At the HSEsol level, Fr2KSbCl6 (Fm-3m) shows a calculated bandgap of 4.1 eV.
At the r2SCAN level, MnCoIr2 (P4/mmm) shows a calculated bandgap of 0.0 eV.
At the HSE06 level, Cd3V2O8 (C2/m) shows a calculated bandgap of 4.2 eV.
At the evGW0 level, Y(OH)F2·H2O (Pnma) shows a calculated bandgap of 10.2 eV.
According to PBEsol, K2Mn3S4 (C222) has a calculated bandgap of 0.6 eV.
According to DD-r²SCANH with spin-orbit coupling, ThGeO4 (P4/nbm) has a calculated bandgap of 7.1 eV.
According to HSE06, AgMgGaTe3 (Cm) has a calculated bandgap of 1.0 eV.
According to DD-r²SCANH with spin-orbit coupling, CsRb3Cl4 (Im-3m) has a calculated bandgap of 8.5 eV.